Formula & Space group & System & Theory & Result \\
\hline
TaNb4V2N7 & P-6m2 & - & vdW-DF3-opt1 & elastic constant C33 815.2 GPa; elastic constant C44 230.2 GPa; VRH Poisson's ratio 0.220 \\
SrRh4Ga6 intermetallic & P-6m2 & neutral V_Ga center (5-fold site), 33-atom cell & r2SCAN & DOS within ~0.4 eV of EF 0.427 states/eV per atom \\